Task: estimate the PET-OMat-S+D3(BJ) (machine-learned potential) result for Hf3ZrO8 (space group R-3m) (at 15 GPa).
Answer: volume 10.2 A^3/atom

Q: What does r2SCAN give for CrTi2HfC2N2 (space group Cm) (Cm order with 29% unlike pairs)?
A: The electronic density of states near the Fermi level (within about 0.4 eV) is 0.207 states/eV per atom, the degree of spin polarisation around E_F is -21.80 % and the maximum atom-resolved spin moment is 2.573 Bohr magnetons.

Task: estimate the r2SCAN result for LaIrSbO6 (space group P312) (-1.5% biaxial strain in the (0001) plane).
Answer: volume 13.8 A^3/atom

Q: What does r2SCAN give for Zr2TiWSi4 (space group Pm) (+2.25% biaxial strain in the (001) plane)?
A: The volume is 16.3 A^3/atom.